PBEsol run on Cu4 In1 Mn1 (P63mc), (10-10) surface, 8.4 Å slab finished: work function = 4.5 eV